First-principles data

Ir in place of one Ni atom 3.3 Å below the Ni/Si-terminated NiSi(010) surface, axes b < a < c | rev-vdW-DF2 | Ir z-coordinate relative to the top atoms of the clean slab (positive towards vacuum) -3.30 Å | Ir offset from the lattice site 0.04 Å | minimum Ir–Si interatomic distance 2.35 Å | minimum Ir–Ni interatomic distance 2.69 Å | Bader charge of the iridium atom -1.59 e | largest atomic displacement in the host lattice 0.12 Å
F/AlN(0001) at θ = 0.75 F per surface Al, C atom (in C2H6In; bonded to 3 H and In) of reacted InMe3 (split into C2H6In (on Al and F) and CH3 (on Al)), surface concentration Γ = 1.00 nm⁻² | PBEsol ΔSCF on r2SCAN+rVV10 geometries (remark: its lab check passed, but had no case like this; the slab has an unscreened polarization field; the slab's own field lowers the top's lines by roughly 0.55 eV against the substrate's; other products may be lower) | C 1s core-level binding energy (CLBE, from the surface's pre-adsorption vacuum level, aligned to one measured peak) 290.26 eV
polar orthorhombic (Pca21) Hf0.5Zr0.5O2 with Sc on 12.5% of the cation sites and compensating vacancies on 3.12% of the O sites, clamped to the polar phase's (001) plane at 0% biaxial strain, in its own lowest orientation, one quasi-random Hf14Zr14Sc4O62 cell | DFT (r2SCAN) (remark: not checked against measurements) | theoretical bandgap energy (counting any defect levels) 4.11 eV
rhombohedral GaInZnO₄ in R3m, Ag substituting for In (AgIn), ordered supercell, charge state 0, 2 unpaired spins, isotropic average | HSE06 (partly with r2SCAN force constants) + T-matrix and Boltzmann transport (remark: the same calculation in r2SCAN missed its lab check; leaves out scattering by the defect's spin or reorientation; the change in the bonds probably reaches beyond the atoms calculated; the real, disordered material conducts heat much less well) | κ_lat(300 K) at a defect concentration of 1×10¹⁷ cm⁻³ 24.6 W m⁻¹ K⁻¹ | phonon thermal conductivity at room temperature and a defect density of 1 × 10¹⁸ cm⁻³ 24.6 W m⁻¹ K⁻¹ | lattice thermal conductivity κl (300 K, 1e19 defects/cm³) 24.5 W m⁻¹ K⁻¹ | lattice heat conductivity for 1 × 10²⁰ defects per cubic centimetre at room temperature 23.3 W m⁻¹ K⁻¹ | kL (300 K, defect conc. 1e21 cm⁻³) 18.1 W m⁻¹ K⁻¹
the reaction SiHCl3* → SiCl3* + H* on Si-terminated Mo3Si(110) precovered with 11.8 N per nm², 1.35 nm² cell | harmonic transition-state theory on r2SCAN+rVV10//rev-vdW-DF2 (remark: the same calculation in rev-vdW-DF2 missed its lab check on clean surfaces' barriers; the surface itself rearranges; the layer rearranges into a lower form than its reference; the layer rearranges into a higher form than its reference, and a lower one may exist; the layer has a lower arrangement that the search missed; counts from the reactant's rearranged layer; may include a further rebuilding of the surface) | lg(k_rev/s⁻¹) at 300 °C, site-normalised, unit coverages -4.7
Si(100)-(2×1), with one H on each dimer atom, etch step F2(g) → 2 F (together on a further Si), with the surface's Si-Si and Si-H parted, and Si-H formed (the first reaction of F2 near the Si-Si dimer bond of (*Si)2(*SiH)SiF), 1.18 nm² cell | transition-state theory on r2SCAN+rVV10 (remark: this method missed its lab check on barriers; another bond may react more easily; the saddle may be that of another motion) | log10 of the rate per vacant site in s⁻¹ for barrier crossing from the gas phase, 1 Torr and 250 °C 4.6 | log10 of the rate per vacant site in s⁻¹ for barrier crossing from the gas phase, 1 Torr and 600 °C 4.5
cubic C in Fd-3m, S–S complex (SC–SC), charge 0, C2h but nearly D3d symmetry | RPBE at r2SCAN's lattice | bond length r(S–S) in the defect center 1.645 Å
amorphous indium gallium zinc oxide with an atomic ratio of In:Ga:Zn = 3:1:1, O atom (neighbours Zn at 2.12 Å (which has 4 O), In at 2.12 Å (4 O), In at 2.14 Å (4 O), In at 2.18 Å (6 O); 1.92 Å from the defect) at an O vacancy holding one H (charge +1; as H on metal; the missing O was bonded to 3 In and 1 Zn; nearest metals In at 2.1 Å, In at 2.2 Å, Zn at 2.2 Å, In at 2.4 Å and Ga at 2.9 Å) | DFT (r2SCAN) (remark: not checked against measurements; a learned potential made the glass; without the cell's charged background, about 0.2 eV higher per unit of positive charge; with the core hole its sign may differ) | O 1s XPS binding energy shift (initial-state approximation) referenced to the mean of all O sites in the defect-free film 0.16 eV | initial-state chemical shift of the O 1s XPS binding energy from the same atom's defect-free value 0.73 eV
2H-stacked MoS₂ (P63/mmc) in which niobium substitutes for 3.12% of the molybdenum atoms (impurity density 5.8×10²⁰ cm⁻³), non-SOC calculation, bulk layered phase, ordered array of charge-neutral dopants, undoped lattice constants from r2SCAN+rVV10 | HSE06 on r2SCAN+rVV10 geometries (remark: this method missed its lab check) | rigid-band optical mass of the undoped host at the same hole density 0.790 m0 | unscreened plasma energy of the undoped host in the rigid-band approximation at the same hole concentration 1.00 eV
aqueous Si-O scission with HF₂⁻ as the etching species (Si(OSiH₃)F₂-OSiH₃ cluster for SiO₂), 1 extra explicit H2O, 1 M etchant, associative mechanism | r2SCAN-D4/SMD//B3LYP-D4 (remark: this method missed its lab check; with so few waters the separated reactants lie too high, so the etchant seems too reactive) | ΔGRC relative to isolated reactants (T = 25 °C) 15.0 kJ mol⁻¹ | first transition-state free energy referenced to the reactants at infinite separation (silicon–fluorine bond formation, 25 °C) 17.2 kJ mol⁻¹ | free energy of intermediate 1 (adduct) at 25 °C with respect to the separated reactants -2.6 kJ mol⁻¹ | ΔG(separated reactants → transition state 2) for forming the Si–O bond at 25 °C 21.6 kJ mol⁻¹ | ΔG(separated reactants → adduct Int2) at 25 °C 21.9 kJ mol⁻¹ | relative Gibbs energy of transition state 3 (Si-O cleavage and 2 H transfers, separated reactants = 0, 25 °C) 29.1 kJ mol⁻¹
unmodified silver (111), ordered monolayer of the carboxylic acid C7H6O2 (R-COOH → RCOO* + ½ H2, R = phenyl), surface density 3.47 molecules per nm², 1 in each cell | BEEF-vdW on rev-vdW-DF2 geometries (remark: not checked against measurements) | SAM formation energy per molecule vs the unfunctionalized surface and gas-phase precursor (negative if exothermic) -0.31 eV | WF of the uncoated surface 4.63 eV
gaseous PH(CF3), name: hydrido(trifluoromethyl)phosphorus | binary-encounter-Bethe (BEB) theory on G0W0 levels//ωB97X-D3(BJ) (remark: not checked against measurements) | total ionization cross section at an incident electron energy of 100 eV 8.48 Å² | total ionization cross section at an incident electron energy of 200 eV 7.36 Å² | total ionization cross section at an incident electron energy of 500 eV 4.67 Å² | total ionization cross section at an incident electron energy of 1000 eV 2.93 Å²
SiO₂/4H-SiC stack with (0001) and (000-1) interfaces, C atom (bonded to 4 Si at 1.86 to 1.93 Å; 2.1 Å from the defect's centre; 6.3 Å into the 4H-SiC from the interface at the Si face (0001) of 4H-SiC) at a Si vacancy (charge -2; 5.8 Å into the 4H-SiC from the interface at the Si face (0001) of 4H-SiC) in a stack | PBEsol ΔSCF on HSE06 geometries (remark: atoms' shifts narrowly missed their lab check; one small model of the interface) | C 1s core-level shift relative to the mean binding energy inside defect-free 4H-SiC -1.17 eV | initial-state term of the C 1s XPS chemical shift, measured from the mean peak position within the 4H-SiC of the defect-free model -1.06 eV | final-state (FS) part of the carbon 1s photoemission line shift from the interior average of the 4H-SiC in the absence of the defect -0.11 eV
oxidation of the Al–Sb bond in the AlSb cluster model AlCl₂(H₂O)-SbH₂ by H₂O₂ in aqueous solution, multistep oxidation in 1 M etchant with 3 extra explicit solvent waters | r2SCAN-D4/SMD//B3LYP-D4 (remark: this method missed its lab check; the metal has fewer neighbors than in many solids, so may react far more easily than its film; the metal may hold too few waters; ωB97M-V's barriers on metals are below measured ones) | activation free energy at 25 °C (largest rise from the reactants or any earlier minimum) 18.0 kJ mol⁻¹ | log10 of the per-bond transition state theory rate in s⁻¹ at 25 °C in 1 M etchant 9.6
4-layer stack of H-MoTe2 in AbA CaC AbA BaB stacking, registry given bottom first, anions in caps | rev-vdW-DF2 (remark: not checked against measurements; sensitive to the choice of valence shells) | interlayer binding energy Eb per interface 23.20 meV/Å^2
diffusion of the pair of substitutional Cl and a vacancy on Ru sites along the coincidence interface of RuAl(110) with Ti-terminated TiN(111), 13:21 surface unit cells, twist angle 11.3°, in-plane strain in TiN of 1.7% and -1.2% | RPBE (remark: the same calculation in r2SCAN missed its lab check; an idealized interface; a path might leave an antisite behind) | energy barrier to migration along [001] 3.77 eV | energy barrier to migration along [1-10] 3.77 eV | lowest-direction migration energy relative to bulk 1.62 eV | migration barrier in the easiest direction minus the bulk's, plus the segregation energy -0.41 eV
m-HfO₂(001) on a-SiO₂, Hf atom (bonded to 5 O at 1.92 to 2.18 Å; 2.2 Å from the defect's centre; 1.2 Å into the monoclinic HfO2 from the interface) at an O vacancy (charge +2; 0.7 Å into the monoclinic HfO2 from the interface) in a stack | r2SCAN ΔSCF on HSE06 geometries (remark: atoms' shifts narrowly missed their lab check; one small model of the interface; the frozen core made Hf's shifts 21% too large in test molecules) | Hf 4f core-level shift (CLS) referenced to the same atom in the defect-free cell 1.28 eV
Cp adsorbates on Ni₂Al₃(10-11) with Al termination, slab cell with a surface area of 1.93 nm² | r2SCAN+rVV10//rev-vdW-DF2 (remark: not checked against measurements) | mean energy of formation per adsorbate from CH₄(g) and H₂(g) at 3.6 per nm² 5.70 eV | mean energy of formation per adsorbate from CH₄(g) and H₂(g) at 4.1 per nm² 5.91 eV | mean energy of formation per adsorbate from CH₄(g) and H₂(g) at 5.2 per nm² 6.32 eV
α-quartz SiO2 in P3221, Os on Si's site, charge +2, spin 1, about C2 symmetry, nucleus: O with 2 Si at 1.58 to 1.63 Å, 4.1 Å from the atom with the most spin, mean of 2 alike | PBEsol on HSE06 geometries (remark: the ground state is unsure) | ¹⁷O isotropic hyperfine coupling constant -1.04 MHz | anisotropic ¹⁷O hyperfine coupling constant b (A∥ = a + 2b) -0.59 MHz | ¹⁷O quadrupole coupling constant -4.92 MHz | site spin magnetisation (Voronoi-cell integration) 0.006 electrons
unmodified tantalum (110), ordered monolayer of the phosphonic acid C12H11O3P (R-PO(OH)2 → RPO3H* + ½ H2, R = biphenyl-4-yl), surface density 3.72 molecules per nm², 2 in each cell | rev-vdW-DF2 (remark: this kind of calculation missed its lab check) | adlayer thickness from the outermost atom of the uncoated surface to that of the adsorbates, disregarding hydrogen 10.4 Å
Zn at the Mo/SiO₂ coincidence phase boundary, (110) plane of Mo against the O-terminated (0001) plane of α-quartz SiO₂, solute coverage 1 atom per 1.19 nm², 17:6 coincidence cell, 4.7° rotation, SiO₂ strained -0.9% and -4.3% | DFT (r2SCAN) (remark: not checked against measurements; an idealized interface, with no sites tried inside the SiO2; the partner has distorted) | segregation energy at the preferred site with respect to the substitutional position in bulk Mo (negative = exothermic) -1.02 eV
hexagonal TaN in P-6m2, interstitial Mg atom (Mgᵢ) | DFT (r2SCAN) (remark: not checked against measurements) | solution energy of Mg relative to bulk Mg 10.13 eV
gas-phase dissociative ionization e⁻ + Mn(EtCp)(OH) → Mn(EtCp)⁺ + OH + 2 e⁻ | PBE0-D3(BJ)//ωB97X-D3(BJ) (remark: not checked against measurements) | thermochemical onset at 0 K 10.58 eV
interstitial H atom just below the stepped (10-15) surface of ruthenium, weakest-bound of 10 H_ads per cell (9.9 nm⁻²) taken to its lowest-energy H_sub site ≤ 2.15 Å deep, the rest remaining H_ads | rev-vdW-DF2 (remark: this method missed its lab check on pure metals) | relative energy vs. surface H 0.81 eV